Computed values

Li2Ga (Cmcm, No. 63), -2% strain applied along the [010] axis | r²SCAN | longest Ga bond length in the first coordination shell: 3.139 Å | average strain perpendicular to the loading direction: 0.387 %
Ga4Se3S5 (P1, No. 1), (001) biaxial strain, ε = -2.4% | r²SCAN | longest Ga bond length in the first coordination shell: 2.461 Å
ScIrGa2 (Cmcm, No. 63), -1.5% strain applied along the [010] axis | r²SCAN | longest Ga bond length in the first coordination shell: 3.221 Å | average strain perpendicular to the loading direction: 0.551 %
LaGaSe2 (P21, No. 4), P = 2 GPa | PBEsol | longest Ga bond length in the first coordination shell: 3.181 Å | relative volume change: -3.030 %
Ga3NAs2 (I-4m2) | r²SCAN (remark: doubtful: the result may have an error that comes from the set-up or the analysis) | longest Ga bond length in the first coordination shell: 2.389 Å
V3Zn6Al2Ga (C2/m), at 8 GPa | r²SCAN | longest Ga bond length in the first coordination shell: 2.664 Å | relative volume change: -5.198 %
Rh2O3(II)-type Ga2O3, (010) biaxial strain, ε = +1% | HSE06 | longest Ga bond length in the first coordination shell: 2.156 Å | perpendicular strain ε⊥ along the (010) normal: -0.716 %
YSc2GaN4 (Cmmm, No. 65) | r²SCAN | longest Ga bond length in the first coordination shell: 2.309 Å
InGa3AsSb3 (Cm, No. 8), P = 3 GPa | r²SCAN | longest Ga bond length in the first coordination shell: 2.903 Å | relative volume change: -4.712 %
Ba2Au4ZnGaIn2 (C222), -1% biaxial strain in the (001) plane | r²SCAN | longest Ga bond length in the first coordination shell: 2.726 Å | perpendicular strain ε⊥ along the (001) normal: 1.579 %
TiGaSi (Cmcm, No. 63), (001) biaxial strain, ε = +2.4% | r²SCAN | longest Ga bond length in the first coordination shell: 3.209 Å | perpendicular strain ε⊥ along the (001) normal: -1.588 %
InGa3SbAs3 (Amm2, No. 38), P = 1 GPa | r²SCAN | longest Ga bond length in the first coordination shell: 2.632 Å | relative volume change: -1.523 %
Li3Sc3Ag3Al2Ga (Imm2, No. 44), (001) biaxial strain, ε = -0.5% | r²SCAN | longest Ga bond length in the first coordination shell: 2.812 Å | perpendicular strain ε⊥ along the (001) normal: 0.548 %
In2Ga3P2As3 (Imm2, No. 44), (001) biaxial strain, ε = +2% | HSE06 | longest Ga bond length in the first coordination shell: 2.493 Å | perpendicular strain ε⊥ along the (001) normal: -1.869 %
InGa3As2Sb2 (Amm2, No. 38), P = 2 GPa | r²SCAN | longest Ga bond length in the first coordination shell: 2.616 Å | relative volume change: -3.199 %
Ga4AlP4As (Imm2, No. 44), (010) biaxial strain, ε = -1.6% | r²SCAN | longest Ga bond length in the first coordination shell: 2.415 Å | perpendicular strain ε⊥ along the (010) normal: 0.910 %
InGa6As5Sb2 (Imm2) | r²SCAN | longest Ga bond length in the first coordination shell: 2.612 Å
GaAlNAs (P2221, No. 17), (010) biaxial strain, ε = +2% | r²SCAN | longest Ga bond length in the first coordination shell: 2.122 Å | perpendicular strain ε⊥ along the (010) normal: -2.155 %
LiCuGa2Se2S2 (C2, No. 5), (010) biaxial strain, ε = +1.2% | HSE06 | longest Ga bond length in the first coordination shell: 2.414 Å | perpendicular strain ε⊥ along the (010) normal: -1.378 %
TiV2Ga3 (Cmmm, No. 65), -2.4% strain applied along the [010] axis | r²SCAN | longest Ga bond length in the first coordination shell: 2.779 Å | average strain perpendicular to the loading direction: 0.934 %
Mn4GaAl (Cmmm, No. 65), (001) biaxial strain, ε = -1.2% | r²SCAN | longest Ga bond length in the first coordination shell: 2.812 Å | perpendicular strain ε⊥ along the (001) normal: 0.781 %
In2AlGaSe4 (P1, No. 1), (001) biaxial strain, ε = +0.8% | PBEsol | longest Ga bond length in the first coordination shell: 2.456 Å | perpendicular strain ε⊥ along the (001) normal: -0.679 %
GaIn3As4 (P2/m, No. 10), P = 1.5 GPa | r²SCAN | longest Ga bond length in the first coordination shell: 2.737 Å | relative volume change: -1.958 %
Sc2GaN3 (Immm) | r²SCAN | longest Ga bond length in the first coordination shell: 2.246 Å